Within DFT (PBEsol), a substitutional Ni impurity at the Fe site in ferric oxide (Fe2O3) (space group R-3c, no. 167) (with 25% nickel) (remark: doubtful) is found to have a density of electronic states g(E) within roughly 0.4 eV on either side of the Fermi level of 0.678 states/eV per atom, a DOS spin polarization near E_F of -76.06 %, a total magnetization of the cell of 2.001 μB and a maximum site-projected spin moment of 1.009 μB.